A Cl atom (in CH3Cl2Si; bonded to Si, and to Hf of the surface; one of 2 alike) of reacted SiMeCl3 (split into CH3Cl2Si (on Hf and O) and Cl (on Hf)) on pristine monoclinic HfO₂(1̄11) (coverage = 0.76/nm2) was studied in r2SCAN+rVV10 (remark: other products may be lower), where its bonded Cl–Si distance equals 2.09 Å, its d(Cl–Hf_surf) equals 3.00 Å and its vertical distance above the highest heavy atom of the adsorbate-free surface equals 1.7 Å.
The band of the antisymmetric N-H stretch of NH2 bonded to Hf and Si (one mode per cell) at the reacting site after the step N-Hf(NH2)(NMe2)2* + NH3 → N-Hf(NH2)2(NMe2)* + HNMe2 (earlier: Hf(NMe2)4 binds at N-H and loses NMe2 as HNMe2, then NH3 replaces the grafted group's NMe2 with NH2, releasing HNMe2) on β-Si₃N₄(0001) covered with NH₂ (6.0 nm⁻²) and NH (6.0 nm⁻²) (1.5 nm² surface cell) was studied in DFT-PBEsol (remark: such values missed their lab check in r2SCAN+rVV10; another conformer than in r2SCAN+rVV10; the product may have lower forms), where its harmonic normal-mode frequency equals 3446 cm^-1.
Within r2SCAN+rVV10//rev-vdW-DF2, the reaction H2O2* → OOH* + H* on Rh(111) precovered with 3.0 PF3 per nm² (1.01 nm² cell) (remark: the same calculation in rev-vdW-DF2 missed its lab check on clean surfaces' barriers; any barrier to entering the layer is left out; only an estimate, as no saddle converged; the slab's lower magnetic state isn't used; further bonds break past the saddle) is found to have a saddle-point energy with respect to the gaseous reactant of -0.41 eV.
Si₂Cl₆ on fluorinated r-SnO₂(110) with terminal and bridging F densities of 4.7 and 4.7 nm⁻² (coverage 0.78 × 10¹⁴ cm⁻², molecular state) was studied in ωB97M-V//r2SCAN+rVV10 (remark: not checked against measurements; depends on the slab's thickness; at best metastable, as a reacted form is lower in r2SCAN+rVV10), where its E_slab+ads − E_slab − E_ads,free equals -0.68 eV.